DFT results

With DFT-r2SCAN, we obtain for YScInN₃ (space group P2/m) a directionally averaged hole effective mass (harmonic mean) of 0.438 mₑ.

With DFT-r2SCAN, we obtain for Sn3Si3N8 (space group R-3m) a directionally averaged hole effective mass (harmonic mean) of 1.085 mₑ.

Calculations on Bi₄Se₃STe₂ (space group Pm) with DFT (LDA) yield a directionally averaged hole effective mass (harmonic mean) of 0.593 mₑ.

With MS1, we obtain for Li₂CdCl₂Br₂ (space group Cmmm) (remark: doubtful) a directionally averaged hole effective mass (harmonic mean) of 0.842 mₑ.

Calculations on InAsO₄ (space group I4₁/amd) with DFT-PBEsol yield a directionally averaged hole effective mass (harmonic mean) of 2.640 mₑ, a polycrystalline shear modulus in the Voigt-Reuss-Hill approximation of 55.37 GPa, a Young's modulus (Voigt–Reuss–Hill average) of 146.8 GPa, a C11 of 211.7 GPa and a C12 of 53.47 GPa.

With mTASK, we obtain for LiTaPtZn (space group F4̄3m) a directionally averaged hole effective mass (harmonic mean) of 0.262 mₑ.

Calculations on ZrSeH2 (space group R3m) with TASK yield a directionally averaged hole effective mass (harmonic mean) of 1.744 mₑ.

With vdW-DF2, we obtain for Rb₂LiIrI₄Br₂ (space group C2/m) a directionally averaged hole effective mass (harmonic mean) of 2.105 mₑ and a ΔE_mix vs. P3̄m1 Rb₂LiIrBr₆ and P3̄m1 Rb₂LiIrI₆ of -8.478 meV per atom.

Calculations on CsLiSeO4 (space group F-43m) with r²SCAN+D4 (remark: doubtful) yield a directionally averaged hole effective mass (harmonic mean) of 2.756 mₑ.

Calculations on CsNaH4N2 (space group Pm) with DFT-PBEsol (remark: doubtful) yield a directionally averaged hole effective mass (harmonic mean) of 1.163 mₑ.

Calculations on LiMgInO₃ (space group Imm2) with MVS (remark: doubtful) yield a directionally averaged hole effective mass (harmonic mean) of 1.182 mₑ.

Calculations on Y₄TeSe₃F₄ (space group Cm) with DFT-PBEsol yield a directionally averaged hole effective mass (harmonic mean) of 0.375 mₑ, a polycrystalline shear modulus in the Voigt-Reuss-Hill approximation of 27.25 GPa, a Young's modulus (Voigt–Reuss–Hill average) of 72.21 GPa, a highest Γ-point phonon frequency of the simulation cell of 429.8 cm-1, a ΔE_mix vs. R3̄m YSeF and R3̄m YTeF of 6.063 meV per atom and a ν (Hill average) of 0.325.

With DFT-r2SCAN, we obtain for Sc₃In₂N₅ (space group I4/mmm) a directionally averaged hole effective mass (harmonic mean) of 0.542 mₑ, a polycrystalline shear modulus in the Voigt-Reuss-Hill approximation of 132.0 GPa, a Young's modulus (Voigt–Reuss–Hill average) of 324.6 GPa, a C11 of 400.9 GPa and a C12 of 77.37 GPa.

With DFT-r2SCAN, we obtain for BaSrB₂O₅ (space group P1) (remark: doubtful) a directionally averaged hole effective mass (harmonic mean) of 3.854 mₑ.

With DFT-PBEsol, we obtain for Na₆AsPS₈ (space group Pm) (remark: doubtful) a directionally averaged hole effective mass (harmonic mean) of 4.088 mₑ.

Calculations on BiAlO₂S (space group P4mm) with DFT-PBEsol yield a directionally averaged hole effective mass (harmonic mean) of 0.540 mₑ, a polycrystalline shear modulus in the Voigt-Reuss-Hill approximation of 54.60 GPa, a Young's modulus (Voigt–Reuss–Hill average) of 141.7 GPa, a C11 of 215.0 GPa and a C12 of 126.3 GPa.

Calculations on HfSn₂GeO₈ (space group P2/m) with DFT-PBEsol yield a directionally averaged hole effective mass (harmonic mean) of 1.617 mₑ, a polycrystalline shear modulus in the Voigt-Reuss-Hill approximation of 99.84 GPa, a Young's modulus (Voigt–Reuss–Hill average) of 258.4 GPa, a ν (Hill average) of 0.294 and a polycrystalline P-wave velocity of 6.805 km s⁻¹.

With DFT-PBEsol, we obtain for Ca₃PBr₃ (space group Pm3̄m) a directionally averaged hole effective mass (harmonic mean) of 0.377 mₑ, a polycrystalline shear modulus in the Voigt-Reuss-Hill approximation of 25.77 GPa, a Young's modulus (Voigt–Reuss–Hill average) of 63.67 GPa, a C11 of 95.33 GPa and a C12 of 12.45 GPa.

With WC, we obtain for SrBe2P2 (space group I4/mmm) a directionally averaged hole effective mass (harmonic mean) of 0.207 mₑ.

Calculations on ScGaAl₂N₄ (space group Pm) with DFT (LDA) yield a directionally averaged hole effective mass (harmonic mean) of 2.740 mₑ.

With DFT-r2SCAN, we obtain for TiVSn₂O₈ (space group Immm) (remark: doubtful) a directionally averaged hole effective mass (harmonic mean) of 3.053 mₑ.

With r²SCAN+SOC, we obtain for Cd₄S₂SeTe (space group Amm2) a directionally averaged hole effective mass (harmonic mean) of 0.256 mₑ.

Calculations on CuCdHgAs₂O₈ (space group P1) with r²SCAN+D3(BJ) (remark: doubtful) yield a directionally averaged hole effective mass (harmonic mean) of 2.451 mₑ.

With r²SCAN+rVV10, we obtain for H4SnNI3 (space group R3) a directionally averaged hole effective mass (harmonic mean) of 0.273 mₑ.

Calculations on GaBNAs (space group Amm2) with r²SCAN+D3(BJ) yield a directionally averaged hole effective mass (harmonic mean) of 0.304 mₑ.

With optB88-vdW, we obtain for K2Li4BiAs (space group Pmm2) a directionally averaged hole effective mass (harmonic mean) of 0.209 mₑ and a highest Γ-point phonon frequency of the simulation cell of 415.1 cm-1.

With TASK, we obtain for TiSeHI (space group R3m) a directionally averaged hole effective mass (harmonic mean) of 1.004 mₑ.

Calculations on CaP₄ (space group P2₁/c) with WC (remark: doubtful: the gap is so narrow that the bands may be inverted) yield a directionally averaged hole effective mass (harmonic mean) of 0.526 mₑ.

Calculations on Hf₅GeN₈ (space group R3̄m) with mBEEF yield a directionally averaged hole effective mass (harmonic mean) of 0.619 mₑ and a ΔE_mix vs. Fd3̄m Ge₃N₄ and Fd3̄m Hf₃N₄ of 100.2 meV per atom.

Calculations on Lu₂Si₂O₇ (space group P2₁/c) with DFT-r2SCAN (remark: doubtful) yield a directionally averaged hole effective mass (harmonic mean) of 1.889 mₑ.

With DFT-r2SCAN, we obtain for NbCoPb (space group F-43m) a directionally averaged hole effective mass (harmonic mean) of 1.263 mₑ.

Calculations on AgAsO₃ (space group C2/m) with mBJ (remark: doubtful) yield a directionally averaged hole effective mass (harmonic mean) of 1.517 mₑ.